Computed values

tetragonal YScTa in I4mm was studied in SevenNet-l3i5 (machine-learned potential), where its cell volume per atom equals 23.5 Å3/atom.